ωB97M-V//ωB97X-D3(BJ) gives electron-impact ion-pair formation from gas-phase C5F12 giving CF3CF2CF2CF2CF2⁺ and F⁻ (parent molecule: perfluoropentane) (remark: not checked against measurements) a thermochemical threshold energy at 0 K of 10.75 eV.
CCSD(T)//ωB97X-D3(BJ) gives the gas-phase dissociative electron attachment e⁻ + NbOF → NbF + O⁻ (remark: not checked against measurements; some of this molecule's thresholds have a large triples correction) a thermochemical threshold energy at 0 K of 6.23 eV.
ωB97M-V//ωB97X-D3(BJ) predicts that the gas-phase dissociative ionization e⁻ + RuI2(CO)4 → RuI2(CO)3 + CO⁺ + 2 e⁻ (remark: not checked against measurements) has a thermochemical threshold energy at 0 K of 15.51 eV.
r2SCAN-D4//ωB97X-D3(BJ) gives dissociative ionization of gaseous Sc(SH) to Sc + SH⁺ + 2 e⁻ by electron impact (remark: not checked against measurements; a ground state's spin is unsure) a thermochemical threshold energy at 0 K of 13.97 eV.
B2GP-PLYP-D3(BJ)//ωB97X-D3(BJ) predicts that the gas-phase dissociative ionization e⁻ + Bi(NMe2) → Bi⁺ + NMe2 + 2 e⁻ (remark: not checked against measurements; a ground state's spin is unsure; an atom's spin-orbit lowering may be too small) has a thermochemical threshold energy at 0 K of 8.84 eV.
B2GP-PLYP-D3(BJ)//ωB97X-D3(BJ) gives dissociative electron capture by gaseous GeO(OH)2 to give Ge(OH)2⁻ and atomic oxygen (remark: not checked against measurements) a thermochemical threshold energy at 0 K of 3.46 eV.
PBE0-D3(BJ)//ωB97X-D3(BJ) gives the gas-phase dissociative ionization e⁻ + TiCl3(OSiMe3) → TiCl2(OSiMe3)⁺ (rearranged) + Cl + 2 e⁻ (remark: not checked against measurements) a thermochemical threshold energy at 0 K of 11.46 eV.
B2GP-PLYP-D3(BJ)//ωB97X-D3(BJ) predicts that the gas-phase dissociative electron attachment e⁻ + NEt → H2CN + CH3⁻ (parent molecule: ethylnitrene) (remark: not checked against measurements) has a thermochemical threshold energy at 0 K of 0.97 eV.
B2GP-PLYP-D3(BJ)//ωB97X-D3(BJ) predicts that the gas-phase EI fragmentation SiOI + e⁻ → [SiI]⁺ + O + 2e⁻ (remark: not checked against measurements) has a thermochemical threshold energy at 0 K of 12.80 eV.
r2SCAN-D4//ωB97X-D3(BJ) predicts that the gas-phase ion-pair formation e⁻ + InEt(hmds) → In(hmds)⁻ + C2H5⁺ + e⁻ (hmds: bis(trimethylsilyl)amido) (remark: not checked against measurements) has a thermochemical threshold energy at 0 K of 8.31 eV.
B2GP-PLYP-D3(BJ)//ωB97X-D3(BJ) predicts that the W(CO)4(NH3)⁻ + CO channel of dissociative attachment to W(CO)5(NH3) in the gas phase (remark: not checked against measurements) has a thermochemical threshold energy at 0 K of 0.65 eV.
CCSD(T)//ωB97X-D3(BJ) gives the production of SiH3⁻ plus HfCl3 by dissociative attachment of a free electron to vapor-phase Hf(SiH3)Cl3 (remark: not checked against measurements) a thermochemical threshold energy at 0 K of 1.27 eV.
PBE0-D3(BJ)//ωB97X-D3(BJ) predicts that the BF + H⁺ + 2e⁻ channel in the electron ionization of gas-phase BHF (remark: not checked against measurements) has a thermochemical threshold energy at 0 K of 15.87 eV.
CCSD(T)//ωB97X-D3(BJ) gives the gas-phase dissociative ionization e⁻ + pyrazole → C3H3N2⁺ (SMILES C1=C[N]N=C1) + H + 2 e⁻ a thermochemical threshold energy at 0 K of 14.19 eV.
PBE0-D3(BJ)//ωB97X-D3(BJ) predicts that the CO⁺ + Mo⁻ ion-pair channel in gas-phase electron–Mo(CO) collisions (remark: not checked against measurements) has a thermochemical threshold energy at 0 K of 14.20 eV.
r2SCAN-D4//ωB97X-D3(BJ) gives the gas-phase ion-pair formation e⁻ + SiBr2 → SiBr⁺ + Br⁻ + e⁻ (remark: not checked against measurements) a thermochemical threshold energy at 0 K of 7.82 eV.
ωB97M-V//ωB97X-D3(BJ) gives the gas-phase dissociative electron attachment e⁻ + CH2NMe2 → CH3N(CH)CH3 + H⁻ (parent molecule: dimethylaminomethyl radical) (remark: not checked against measurements) a thermochemical threshold energy at 0 K of 2.21 eV.
r2SCAN-D4//ωB97X-D3(BJ) predicts that the gas-phase EI fragmentation GeCl2(NH2) + e⁻ → [GeCl(NH2)]⁺ + Cl + 2e⁻ (remark: not checked against measurements) has a thermochemical threshold energy at 0 K of 11.53 eV.
B2GP-PLYP-D3(BJ)//ωB97X-D3(BJ) predicts that the gas-phase dissociative ionization e⁻ + HfCpMe2 → HfMe2 + Cp⁺ + 2 e⁻ (remark: not checked against measurements; the spin-orbit correction may lower a closed shell slightly too much) has a thermochemical threshold energy at 0 K of 12.76 eV.
CCSD(T)//ωB97X-D3(BJ) gives the gas-phase dissociative electron attachment e⁻ + InH2(OiPr) → InH(OiPr) + H⁻ (remark: not checked against measurements) a thermochemical threshold energy at 0 K of 2.23 eV.
ωB97M-V//ωB97X-D3(BJ) predicts that the gas-phase dissociative ionization e⁻ + GeH3(OiPr) → GeH3⁺ + OiPr + 2 e⁻ (remark: not checked against measurements) has a thermochemical threshold energy at 0 K of 11.60 eV.
ωB97M-V//ωB97X-D3(BJ) predicts that the gas-phase dissociative electron attachment e⁻ + Al(OEt)3 → Al(OEt)2 + OEt⁻ (remark: not checked against measurements) has a thermochemical threshold energy at 0 K of 3.39 eV.
r2SCAN-D4//ωB97X-D3(BJ) predicts that dissociative electron capture by gaseous TaO2Cl to give TaO2 + Cl⁻ (remark: not checked against measurements) has a thermochemical threshold energy at 0 K of 1.01 eV.
B2GP-PLYP-D3(BJ)//ωB97X-D3(BJ) predicts that the gas-phase dissociative ionization e⁻ + RuOCl → RuCl⁺ + O + 2 e⁻ (remark: not checked against measurements; a ground state's spin is unsure) has a thermochemical threshold energy at 0 K of 13.05 eV.